At the GGA-PBEsol level, P21/c-phase HfO2 doped with molybdenum (6.25% of cation sites), charge-balanced by cation vacancies (3.12% of cation sites) (cell and ions relaxed to zero stress, single Hf29Mo2O64 SQS cell) (remark: not checked against measurements) shows a ⟨ε∞⟩ of 5.20.